Simulation summary

With r²SCAN+rVV10, we obtain for a zero-bias MIM junction of FE Hf0.5Zr0.5O2(001) (Pca2_1) with Mo(110) on both sides (10 cation planes thick, ordered alloy, bcc Mo strained to fit the film, abrupt single-domain model, polarization counted from cubic fluorite, planes counted from the interface that the polarization points away from) (remark: not checked against measurements) a layer-resolved density of states at EF for cation layer 7 of 5.1e-05 per eV per cation, a layer-resolved density of states at EF for cation layer 8 of 0.00069 per eV per cation, a layer-resolved density of states at EF for cation layer 9 of 0.0085 per eV per cation and a layer-resolved density of states at EF for cation layer 10 of 0.17 per eV per cation. Calculations on a slab of Pca2_1 Hf0.5Zr0.5O2(001) in contact on both sides with the (001) surface of short-circuited nickel electrodes (8 cation layers, ordered alloy, fcc Ni strained to match the film, abrupt interfaces, single domain, polarization referenced to cubic fluorite, layers numbered along the polarization direction) with r²SCAN+rVV10 (remark: not checked against measurements) yield a layer-resolved density of states at EF for cation layer 7 of 0.0042 per eV per cation and a layer-resolved density of states at EF for cation layer 8 of 0.070 per eV per cation. Calculations on a shorted capacitor of wurtzite AlN (0001) between Ti-ended TiN(111) electrodes (8 cation planes thick, rock-salt TiN strained to fit the film, abrupt single-domain model, planes counted from the interface that the polarization points away from) with r²SCAN+rVV10 (remark: not checked against measurements) yield a layer-resolved density of states at EF for cation layer 7 of 0.0014 per eV per cation and a layer-resolved density of states at EF for cation layer 8 of 0.0038 per eV per cation. With r²SCAN+rVV10, we obtain for a shorted capacitor of tetragonal (P4mm) BaTiO3 (001) between Ir(001) electrodes (17 cation planes thick, ending in TiO2, fcc Ir strained to fit the film, abrupt single-domain model, planes counted from the interface that the polarization points away from) (remark: not checked against measurements) a layer-resolved density of states at EF for cation layer 7 of 0.0033 per eV per cation, a layer-resolved density of states at EF for cation layer 8 of 0.00012 per eV per cation, a layer-resolved density of states at EF for cation layer 9 of 0.015 per eV per cation, a layer-resolved density of states at EF for cation layer 10 of 0.00049 per eV per cation, a layer-resolved density of states at EF for cation layer 11 of 0.062 per eV per cation and a layer-resolved density of states at EF for cation layer 12 of 0.0015 per eV per cation. Calculations on a wurtzite AlN(0001) slab between two CoSi2(110) contacts held at equal potential (8 cation planes thick, fluorite-type CoSi2 strained to fit the film, abrupt single-domain model, planes counted from the interface that the polarization points away from) with r²SCAN+rVV10 (remark: not checked against measurements) yield a layer-resolved density of states at EF for cation layer 7 of 0.0047 per eV per cation and a layer-resolved density of states at EF for cation layer 8 of 0.032 per eV per cation. With r²SCAN+rVV10, we obtain for a zero-bias MIM junction of FE Hf0.5Zr0.5O2(001) (Pca2_1) with W(110) on both sides (8 cation planes thick, ordered alloy, bcc W strained to fit the film, abrupt single-domain model, polarization counted from cubic fluorite, with Ti in place of all the outermost cations at its top interface, polarized away from the top interface, planes counted from the interface that the polarization points away from) (remark: not checked against measurements) a layer-resolved density of states at EF for cation layer 7 of 0.0077 per eV per cation and a layer-resolved density of states at EF for cation layer 8 of 0.21 per eV per cation.